monoclinic HfO2, Tc on Hf's site, charge -1, spin 1, about C1 symmetry, nucleus: Hf with 7 O at 2.04 to 2.25 Å, 3.39 Å from the atom with the most spin / HSE06 (remark: hardly checked against measurements for such a metal; the isotropic part lacks core polarization) / ¹⁷⁷Hf Fermi contact hyperfine interaction 5.38 MHz / ¹⁷⁷Hf dipolar HFC A_dip (A∥ = A_iso + 2A_dip) 0.26 MHz
the aqueous cleavage of the Mo-O bond of MoO2(OH)-OMoO2OH (a cluster model of MoO3) by F⁻, 1 further explicit water, etchant at 1 mol/L, a path on which the metal first binds the new group / LC-ωPBE-D3(BJ)/SMD//B3LYP-D4 (remark: this method missed its lab check; includes the metal's uptake of water; the metal may hold too few waters; with so few waters the separated reactants lie too high, so the etchant seems too reactive; forms with a further bridge, which can be much lower, were left out) / reactant-complex free energy at 25 °C, referenced to the free reactants -52.4 kJ mol⁻¹ / activation free energy ΔG‡ from the isolated reactants to TS1 at 25 °C (H transfer with formation of the Mo-F bond) -42.2 kJ mol⁻¹ / ΔG(INT) relative to isolated reactants (bond unbroken, new metal-bound group other than H₂O, T = 25 °C) -71.0 kJ mol⁻¹ / ΔG(separated reactants → TS2) for Mo–O bond cleavage with 2 transfers of H at 25 °C -35.3 kJ mol⁻¹ / relative Gibbs energy of the post-reaction complex (25 °C, separated reactants as zero) -52.5 kJ mol⁻¹
one Au adatom on strained Ir(111) (εxx = εyy = +3%) / r²SCAN+rVV10 (remark: the program warned about an electronic state) / distance to the closest Ir atom at the energetically most favorable site 2.68 Å / zad − z_top(clean) at the lowest-energy site 2.10 Å / Bader charge in the most favourable adsorption site -0.09 e / size of the adatom's Hirshfeld spin moment at its lowest-energy binding site 0.00 μB / energy in the hcp hollow less that in the fcc hollow 0.088 eV
SiF2CH3_ads → SiFCH3_ads + F_ads on silicon-terminated tetragonal WSi2(112) / rev-vdW-DF2 (remark: this method missed its lab check; the surface itself rearranges; the barrier may be far too high, as the top wasn't joined to the reactant; no saddle, as the path falls straight to the products) / activation energy along the proposed path, from the adsorbed reactant 0.36 eV
dissociation of adsorbed Co(CO)3(NO) into adsorbed Co(CO)2(NO) and CO on mixed Al/Co-terminated CoAl(110) precovered with 14.3 aluminum atoms per nm², cell cross-section 0.91 nm^2 / rev-vdW-DF2 (remark: this method missed its lab check on clean surfaces' barriers; the surface itself rearranges; only an estimate, as no saddle converged) / ETS relative to the gas-phase reactant -2.46 eV / ΔETS relative to the clean surface (gas-phase reference for both) 0.23 eV
InGaZnO4 (R3m) doped with boron to 7.7×10²⁰ atoms/cm³ (6.25% of the indium sites), Ga/Zn layer-ordered crystal, charge-neutral dopants repeated periodically, cell at the pristine-host r2SCAN lattice, dopant site 3m, spin-orbit omitted / LAK on r²SCAN geometries (remark: not checked against measurements; another form is close in energy, and other methods may prefer it) / dopant-induced VB edge shift (host-core reference) 0.019 eV / remaining spectral weight at the top of the valence band 97 % / B character at the top of the valence band 0.0 % / EC(doped) − EC(undoped) with the host cores aligned -0.016 eV / band-unfolding weight of the CBM state 97 % / projection of the CBM state onto B 0.4 %
MgF2(110), ligand transfer F* + Al(CH3)3 → CH3* + AlF(CH3)2, which hands CH3 to a top Mg atom (originally bonded to 5 F; already with 1 CH3 in place of as many F), 1.58 nm² cell / r²SCAN+rVV10 (remark: not checked against measurements; the product has a lower form) / E_rxn, isolated reactants to isolated products 2.04 eV
hydroxylated α-Al2O3(0001), with 15.3 bridging OH per nm², reaction O-H* + O-La(OH)2* → (O)2La(OH)* + H2O (condensation; following O-H* + LaCp3 → O-La(C5H5)2* + CpH and then O-La(C5H5)2* + H2O → O-La(C5H5)(OH)* + CpH and then O-La(C5H5)(OH)* + H2O → O-La(OH)2* + CpH; the grafted La is bonded to one O and two OH of the surface), 1.37 nm² cell / r²SCAN+rVV10 (remark: not checked against measurements) / barrier height ΔE‡ 0.54 eV / ΔE‡_rev (adsorbed products → TS) 0.07 eV / overall kinetic barrier (largest E_later − E_earlier over all pairs of states, counting desorption) 1.55 eV
amorphous gallium-zinc oxide (5:1 Ga:Zn), O atom (bonded to 3 Ga; to 4 Ga without the defect; 3.84 Å from the defect) at interstitial H (charge +1; as a hydroxyl; nearest metals Ga at 2.4 Å, Ga at 2.4 Å, Ga at 2.4 Å, Ga at 2.5 Å and Ga at 2.9 Å) / LAK on r²SCAN geometries (remark: such values missed their lab check; a learned potential made the glass) / ¹⁷O quadrupole coupling C_Q (eQV_zz/h) 3.92 MHz
germanium (100)-(2×1) whose dimers each hold one SH and one hydrogen, with all SH on the same side of the row, etch step (*Ge)2(*GeH)Ge(SH) + HBr(g) → (*Ge)2GeBr(SH) + *GeH2 (HBr breaking the Ge-Ge dimer bond), site Ge starting with bonds to S at 2.26 Å and to Ge at 2.45, 2.46, 2.50 Å, 1.28 nm² cell / transition-state theory on HSE06-D3(BJ)//r²SCAN+rVV10 (remark: r2SCAN+rVV10 missed its lab check on barriers; a lower path may exist) / log10 r (r in s⁻¹ per free site) from the gas phase at 1 Torr, 25 °C -12.3 / log10 r (r in s⁻¹ per free site) from the gas phase at 1 Torr, 250 °C -5.8 / log10 r (r in s⁻¹ per free site) from the gas phase at 1 Torr, 600 °C -2.2 / log10 of the rate coefficient in s⁻¹ for crossing the activation barrier from the adsorbed state, 25 °C -8.4 / log10 of the rate coefficient in s⁻¹ for crossing the activation barrier from the adsorbed state, 250 °C 0.8 / log10 of the rate coefficient in s⁻¹ for crossing the activation barrier from the adsorbed state, 600 °C 5.7
Cl-covered GaN(10-10) at a coverage of 12.2 Cl atoms/nm², starting from the clean surface, reaction HCl(g) → Cl(surface) + 1/2 H2(g), 0.99 nm^2 surface supercell / r²SCAN+rVV10 (remark: not checked against measurements; a rebuilt layer, which a real surface needn't reach) / mean ΔE_rxn from zero up to this coverage -0.53 eV
P in place of one Si atom 5.4 Å below the Sc-terminated ScSi(010) surface, axes c < a < b / r²SCAN+rVV10 on rescaled rev-vdW-DF2 geometries (remark: the same calculation in rev-vdW-DF2 missed its lab check on pure metals; run without spin, though it may be magnetic) / ΔE_sub (P from PH3(g) − 3/2 H2(g), Si to Si(s)) -0.84 eV
α-quartz SiO2 (space group P3_221), Hf–O complex (Hf_Si–O_i), charge +2, spin 1, about C1 symmetry, nucleus: Si with 4 O at 1.56 to 1.90 Å, 2.73 Å from the atom with the most spin / r²SCAN on HSE06 geometries / net spin within the atom's Voronoi cell 0.023 electrons
reaction SiH3Cl* → SiH3* + Cl* on Si-terminated tetragonal MoSi2(112) precovered with 3.6 (Cp) per nm², cell cross-section 1.65 nm^2 / rev-vdW-DF2 (remark: not checked against measurements; the layer rearranges into a higher form than its reference, and a lower one may exist; the search may have missed a lower arrangement of the layer) / ΔE_rxn (species adsorbed separately) -0.33 eV
HfSiO4 (space group I4_1/amd), Mn-on-Hf substitution (Mn_Hf), total spin moment of 4 μB in the -1 charge state and 5 μB in the -2 charge state / DD-r²SCAN (remark: such values missed their lab check) / luminescence band width at 0 K for capture of an electron by the defect with charge -1 0.64 eV / 0 K emission peak width (FWHM) for capture of a VBM hole by the -2 charge state 0.53 eV
CuAl2 (space group I4/mcm), randomly placed Ta atoms on Al sites, 6.2 per 100 lattice sites, or 9% of the Al sites / r²SCAN on PBEsol geometries / density of states at the Fermi level 0.35 states/(eV atom)